Computed values

Crystal & Case & Method & Remark & Result \\
\hline
antiparallel bilayer of H-WTe2 on HfS2 midway between AbC AcA and AbC BaB stacking & bottom-up stacking notation, uppercase anions, strained into a commensurate 1×1 cell & rev-vdW-DF2 & not checked against measurements; rough, as the gap is nearly or fully closed & electrostatic potential step (vacuum above minus below) 451.6 mV \\
SnSSe on SnSe$_2$ with the Se plane at the interface (Se-Sn-S upward), midway between AbC AcB and AbC BaC stacking & bottom-up stacking notation, uppercase anions, strained into a commensurate 1×1 cell & rev-vdW-DF2 & not checked against measurements & electrostatic potential step (vacuum above minus below) -327.6 mV \\
bilayer of GaSe-type Ga2SSe (Se-Ga-Ga-S from the bottom) on GaSe in AbbA BccB stacking & bottom-up stacking notation, uppercase anions, strained into a commensurate 1×1 cell & rev-vdW-DF2 & not checked against measurements & electrostatic potential step (vacuum above minus below) -290.7 mV; interlayer shear mode of rigid layers 13.4 cm-1; interlayer breathing mode of rigid layers 25.7 cm-1 \\
bilayer of GaSe-type GaInS2 (S-Ga-In-S from the bottom) on GaSe in AbbA AccA stacking & bottom-up stacking notation, uppercase anions, strained into a commensurate 1×1 cell & HSE06-D3(BJ) on r2SCAN+rVV10 geometries & not checked against measurements & electrostatic potential step (vacuum above minus below) -375.4 mV \\
parallel bilayer of CdI2-type ZnCl2 on HfS2 midway between AbC AbC and AbC BcA stacking & bottom-up stacking notation, uppercase anions, strained into a commensurate 1×1 cell & HSE06-D3(BJ) on r2SCAN+rVV10 geometries & not checked against measurements & electrostatic potential step (vacuum above minus below) 52.2 mV \\
a bilayer of α-In2Se3-type Al2Te3 (fourfold side down) midway between AbBcA BcCaB and AbBcA CaAbC stacking & sites lettered from the bottom, anions in capitals & HSE06-D3(BJ) on r2SCAN+rVV10 geometries & not checked against measurements; rough, as the gap is nearly or fully closed & electrostatic potential step (vacuum above minus below) -2829.6 mV \\
a 3-layer stack of α-In2Se3-type In2S3 (fourfold side down) in AbBcA BaAcB AbBcA stacking & sites lettered from the bottom, anions in capitals & LDA & not checked against measurements; rough, as the gap is nearly or fully closed & electrostatic potential step (vacuum above minus below) -2924.6 mV; out-of-plane 2D polarization (positive upward) -25.895 pC/m \\
SnS$_2$-supported HfSSe layer (S-Hf-Se bottom to top) in AbC CbA registry & bottom-up stacking notation, uppercase anions, strained into a commensurate 1×1 cell & optB86b-vdW & not checked against measurements & electrostatic potential step (vacuum above minus below) -64.6 mV \\
vdW heterobilayer (top layer CdCl$_2$, bottom layer ZrSe$_2$, 0° twist, AbC BcA stacking) & bottom-up stacking notation, uppercase anions, strained into a commensurate 1×1 cell & rev-vdW-DF2 & not checked against measurements & electrostatic potential step (vacuum above minus below) 21.6 mV; interlayer shear mode of rigid layers 12.7 cm-1; interlayer breathing mode of rigid layers 31.0 cm-1 \\
an antiparallel bilayer of CdI2-type ZnBr2 on GaSe in AbbA BaC stacking & sites lettered from the bottom, anions in capitals, strained to a common lattice & rev-vdW-DF2 & not checked against measurements & electrostatic potential step (vacuum above minus below) 65.1 mV; interlayer shear mode of rigid layers 12.7 cm-1; interlayer breathing mode of rigid layers 26.8 cm-1 \\
bilayer of GaSe-type GaInSe2 (Se-In-Ga-Se from the bottom) on ZrSe2 in AbC AbbA stacking & bottom-up stacking notation, uppercase anions, strained into a commensurate 1×1 cell & HSE06-D3(BJ) on r2SCAN+rVV10 geometries & not checked against measurements & electrostatic potential step (vacuum above minus below) 312.7 mV \\
bilayer of HfSSe (Se-Hf-S from the bottom) on GaSe in AbbA AbC stacking & bottom-up stacking notation, uppercase anions, strained into a commensurate 1×1 cell & HSE06-D3(BJ) on r2SCAN+rVV10 geometries & not checked against measurements & electrostatic potential step (vacuum above minus below) -7.5 mV \\